First-principles data

DFT (PBEsol) run on MgLaNS (#160) (remark: doubtful: the cell is unstable against strain in DFT) finished: elastic constant C11 = 102.2 GPa, elastic constant C12 = 112.0 GPa, elastic constant C13 = 57.92 GPa, elastic constant C33 = 141.4 GPa, elastic constant C44 = 38.65 GPa
SG4 run on Cd2GeSiAs4 (#82), 6 GPa finished: volume = 22.4 Å³ per atom
DFT (PBEsol) run on Mg2BiSbO6 (R-3) (remark: without LO-TO splitting) finished: highest zone-center phonon = 637 cm⁻¹
DFT (PBEsol) run on Li2GeMoN4 (#82), ε_biax = +2% in the (001) plane (remark: without LO-TO splitting) finished: highest zone-center phonon = 910 cm⁻¹
r2SCAN meta-GGA run on molybdenum (#229), -1% uniaxial deformation along [110] finished: density = 10.24 g/cm³, mean distance to the nearest neighbour = 2.711 Å, shortest distance from Mo to its first shell of neighbours = 2.711 Å, longest distance from Mo to its first shell of neighbours = 2.737 Å, mean transverse strain = 0.310 %; vs experimental value: unstrained Mo (Im-3m): density = 10.22 g/cm³ (at STP)
r²SCAN+D3(BJ) run on tantalum tetrafluoride (#139) (remark: without LO-TO splitting) finished: highest zone-center phonon = 646 cm⁻¹
PBEsol+DMFT run on AgNi2VS4 (#111), uniaxial [110] strain of +2.4%, laterally clamped finished: calculated band gap = 0.00 eV
DFT (PBEsol) run on LaAuZn2Ga (#44) finished: lowest optical phonon at the zone centre (negative if imaginary) = 25.88 cm⁻¹
rVV10 run on ZrPbPtS6 (#156) finished: shear modulus (Hill average) = 21.79 GPa, Young's modulus (Hill average) = 55.86 GPa, elastic constant C11 = 132.6 GPa, elastic constant C12 = 36.98 GPa, elastic constant C13 = 19.97 GPa, elastic constant C33 = 38.66 GPa
r²SCAN+SOC run on Rb2YbCl4 (#139) (remark: doubtful: the gap is so narrow that the bands may be crossed or inverted) finished: calculated smallest direct gap = 0.079 eV
DFT-LDA run on KTlI2 (#160) finished: volume = 40.1 Å³ per atom
DFT-LDA run on InBiSe (#11) (remark: doubtful) finished: electron effective mass = 0.12 electron masses
HSE06 hybrid DFT run on ordered Si0.5Ge0.5 (#44), 1.5 GPa finished: calculated band gap = 0.56 eV; vs experimental value: Si0.5Ge0.5 (alloy, amorphous): optical gap = 1.43 eV (film, hydrogenated a-Si,Ge:H, about 50 at.% Ge, magnetron sputtered, Tauc plot)
EAM (force field) run on Ta3WCo2 (#42), ε_biax = +1.5% in the (001) plane (remark: without LO-TO splitting) finished: highest zone-center phonon = 300 cm⁻¹
WC run on BaCd2O3 (#71) finished: volume = 15.9 Å³ per atom
DFT (PBEsol) run on ordered Cd0.6Zn0.4Te (#160), +3% uniaxial deformation along [11-20] finished: volume = 31.9 Å³ per atom
BLYP+D3(BJ) run on CaGaH5 (P21), +1% biaxial strain in the (001) plane finished: energy relative to the unstrained cell = 0.547 meV/atom, mean in-plane stress, positive in tension = 0.845 GPa
LAK run on D03-ordered triiron aluminide, +3.6% biaxial strain in (111), no Poisson relaxation finished: density of states within about 0.2 eV of the Fermi level = 0.724 states/eV per atom, mean Fermi velocity = 3.495 10⁵ m/s, spin polarisation near the Fermi level = -59.29 %, largest spin moment on one atom = 2.987 μB, energy relative to the unstrained cell = 29.99 meV/atom, mean in-plane stress, positive in tension = 9.894 GPa; vs experimental value: unstrained Fe3Al (D03, Fm-3m): ordered moment = 1.46 μB (for Fe, 298 K, A site, neutron diffraction)
PET-MAD-S 1.6 (machine-learned potential) run on Fr2KScBr2Cl4 (#139) (remark: without LO-TO splitting) finished: highest zone-center phonon = 291 cm⁻¹
MACE-MPA-0 (machine-learned potential) run on BaLaNO (#160) (remark: without LO-TO splitting) finished: highest zone-center phonon = 413 cm⁻¹
HSE06 hybrid DFT run on Ca2Al3InO8 (#6) finished: volume = 11.2 Å³ per atom
r2SCAN meta-GGA run on Mg2CdZnSe4 (#121) (remark: without LO-TO splitting) finished: highest zone-center phonon = 292 cm⁻¹
r2SCAN meta-GGA run on Sn2InN (#160) finished: density = 7.201 g/cm³, mean distance to the nearest neighbour = 2.644 Å, lattice constant a = 3.311 Å, lattice constant c = 26.68 Å, mean distance from the Sn site to its 3 nearest neighbours = 2.550 Å
DFT (PBEsol) run on Ag2SiSeTe2 (#36) (remark: doubtful: the gap is so narrow that the bands may be inverted) finished: electron effective mass = 0.07 electron masses